Simulation summary

Within DFT (r2SCAN), Al substituting for Hf at the I2 intrinsic stacking fault on (0001) in hexagonal Hf [P63/mmc, hexagonal] is found to have a distance between aluminum and its closest atom, for Al on the site nearest the fault plane of 3.108 Å, a nearest-neighbor distance of Al far from the fault of 3.08 Å and a relaxation volume at a bulk-like site far from the fault plane of -7.2 Å^3.
Within DFT (r2SCAN), substitutional Al on the Si site at the 90° Shockley partial dislocation in cubic Si [Fd-3m, cubic] (Burgers vector 1/6⟨112⟩, line along ⟨110⟩, glide plane (111), core structure: glide set, with the single-period reconstruction, one defect per 15.4 Å of line) is found to have a dNN(Al), bulk, q = -1 of 2.41 Å and a q_Löwdin(Al), bulk, defect charge -1 of 0.04 e.